sphalerite-type AlN with Nd occupying 25% of the cation sublattice, stress-free, one quasi-random Al36Nd12N48 cell by HSE06 on r2SCAN+rVV10 geometries (remark: not checked against measurements) => energy relative to the wurtzite phase 110.5 meV per formula unit
gas-phase reaction Mo(OMe)5 → MoH(OMe)4 + HCHO by CCSD(T)//PBE0-D3(BJ) (remark: not checked against measurements; the saddle lies below the separated products) => activation enthalpy at 298 K (one step) 183.4 kJ/mol
monoclinic hafnium oxide [P2₁/c, #14], Ag-for-Hf substitution, net spin 1 μB at charge +2 and 0 μB at charge +1, in a metastable form at charge +1 by DD-r2SCAN (remark: such values missed their lab check) => vertical emission energy if radiative (electron capture at charge +2) 4.63 eV
reaction NH2* + NH* → NH3* + N* on Hf/N-terminated HfN(100) by harmonic transition-state theory on RPBE//rev-vdW-DF2 (remark: the program warned about an electronic state) => log10 of the forward rate constant in s⁻¹ (200 °C, per site at unit coverages) -2.9, log10 of the forward rate constant in s⁻¹ (300 °C, per site at unit coverages) 0.0, log10 of the forward rate constant in s⁻¹ (400 °C, per site at unit coverages) 2.1
single S atom on free-standing nanoporous graphene (one hexagon of six C atoms removed, 6 pore-edge atoms substituted by N) by r2SCAN+rVV10 (remark: barely checked against measurements) => binding energy (at its deepest site, against the free atom, positive if bound) 1.78 eV
substitutional Mg at the Co site 0.9 Å below the Co/Si-terminated CoSi(100) surface, Mg relaxes off the site by RPBE on rescaled rev-vdW-DF2 geometries (remark: the same calculation in rev-vdW-DF2 missed its lab check on pure metals) => segregation energy (from the like site 4.3 Å deep, negative if this site is favored) -1.48 eV
HfO₂/SiO₂ gate stack on Si(001), O atom (bonded to 2 Si at 1.65 to 1.66 Å with an angle of 139°; 2.6 Å from the defect's centre; 2.9 Å into the amorphous SiO2 from the Si/SiO2 interface at the channel's upper face) at an O vacancy (charge 0; 2.2 Å into the amorphous SiO2 from the Si/SiO2 interface at the channel's upper face) in a stack by HSE06 (remark: one small model of the interface) => intrinsic-atomic-orbital (IAO) charge of O (ground state) -0.91 e
wurtzite Al₀.₇₅Sc₀.₂₅N with 8.33% B on the cation sublattice, (0001) film at +3% biaxial strain, one quasi-random Al32Sc12B4N48 cell by r2SCAN+rVV10 => density 3.240 g/cm³, effective polar phonon frequency (perpendicular to c) 578 cm-1, effective polar phonon frequency (along c) 476 cm-1
amorphous TiO2 with 4.1 OH per nm², pyridine adsorbed, 1.46 nm² cell by transition-state theory on ωB97M-V//r2SCAN+rVV10 (remark: not checked against measurements; one patch of a glass that a learned potential made) => Arrhenius activation energy of molecular desorption (250 °C) 1.27 eV, log10 of the rate constant of molecular desorption in s⁻¹ (150 °C) 1.9, log10 of the rate constant of molecular desorption in s⁻¹ (250 °C) 4.8, log10 of the rate constant of molecular desorption in s⁻¹ (350 °C) 6.8, log10 of the rate constant of molecular desorption in s⁻¹ (450 °C) 8.2
substitutional nitrogen impurity (N_O) in an amorphous oxide of In and Zn in the atomic ratio 1:1, at an O site originally bonded to In at 2.10 Å, In at 2.14 Å, In at 2.17 Å, In at 2.18 Å by HSE06 (remark: a learned potential made the glass; not checked against measurements, and a related check on crystals missed; one site in one model) => reaction energy of filling the O vacancy (negative if favourable) (from ½N2, charge 0 when empty and -1 when filled, Fermi level at the conduction band minimum) 0.79 eV, reaction energy of filling the O vacancy (negative if favourable) (from ½N2, charge +2 when empty and -1 when filled, Fermi level at the conduction band minimum) 1.43 eV
the gas-phase dissociative ionization e⁻ + MeOH → CH3⁺ + OH + 2 e⁻, parent molecule: methanol by B2GP-PLYP-D3(BJ)//ωB97X-D3(BJ) (remark: this method's mean absolute error is over its lab check's limit) => thermochemical threshold energy at 0 K 13.57 eV
wurtzite aluminum nitride, As-for-Al substitution, charge +1, spin 1/2, about Cs symmetry, nucleus: Al with 4 N at 1.88 to 1.90 Å, 7.71 Å from the atom with the most spin, mean of 2 alike by HSE06 (remark: this charge is never the stable one; rough, as it's sensitive to the k-mesh; the isotropic part lacks core polarization) => principal ²⁷Al hyperfine value (smallest in size) 5.51 MHz, principal ²⁷Al hyperfine value (middle in size) 5.52 MHz, principal ²⁷Al hyperfine value (largest in size) 6.36 MHz
α-alumina, P-for-O substitution, net spin 0 μB at charge +3 and 1 μB at charge +2, in a metastable form at charge +2 by r2SCAN (remark: it has rearranged away from the named sites; one charge is never the lowest (negative U); such values missed their lab check) => relaxation energy (charge +3, from the geometry of charge +2) 1.49 eV, Huang Rhys factor (charge +3, from the geometry of charge +2) 33, effective phonon energy (charge +3, along the +3/+2 configuration coordinate) 38 meV, relaxation energy (charge +2, from the geometry of charge +3) 1.95 eV, Huang Rhys factor (charge +2, from the geometry of charge +3) 35, effective phonon energy (charge +2, along the +3/+2 configuration coordinate) 50 meV
Mg substituting for Sc at the Σ5 (210)[001] symmetric tilt grain boundary in L12 Al₃Sc, 2.68 solute atoms per nm² by r2SCAN + Landauer transport (remark: this method missed its lab check on pure metals' clean boundaries; may not be converged) => specific resistance added to the clean boundary's 0.67 fΩ m², specific resistance 2.21 fΩ m², mean electron reflection probability 56.0 %, Landauer conductance per area 0.2536 ×10¹⁵ S/m²
α-quartz silica [P3₂21, #154], As–Ge defect pair (As_Si–Ge_Si), charge -1 by r2SCAN => Bader charge of O (one atom 4.6 Å from the defect's centre) -1.63 e
Si substituting for Mo at the coincidence interface of tetragonal MoSi2(110) with Ru(0001), most stable site, one antisite atom per 1.24 nm², matched at 7:19 surface cells, rotated by 4.2°, Ru strained by 1.6% and 1.3% by r2SCAN (remark: an idealized interface, with no sites tried inside the Ru; a lower structure may exist; a lower, rearranged form isn't counted) => shortest Si-Ru distance from the antisite atom 2.41 Å, shortest Si-Si distance from the antisite atom 2.42 Å, shortest Si-Mo distance from the antisite atom 2.86 Å, Bader charge of the Si antisite atom -0.16 e, Voronoi volume of the Si antisite atom 14.0 Å³